Computed values

1. bare Ge(100), with buckled dimers (p(2×2)), surface Ge atom (bonded to 3 Ge, and to Ta of the adsorbate; 0.2 Å below the adsorbate-free surface's top heavy atom) beside the adsorbed product of the step Ta(NMe2)5 → Ta(NMe2)4* + NMe2*, coverage 0.78 per nm²: r2SCAN ΔSCF on r2SCAN+rVV10 geometries (remark: its lab check passed, but had no case like this; a 3p hole stands in for the 3d one; the product may have lower forms) EB(Ge 3d5/2) (adsorbate-free surface E_vac = 0, calibrated to one experimental line) 33.60 eV, Ge 3d5/2 chemical shift referenced to the substrate's own Ge 3d5/2 line -0.20 eV, Ge 3d5/2 initial-state shift vs. the substrate line -0.22 eV, screening component of the substrate-referenced germanium 3d5/2 binding-energy shift 0.02 eV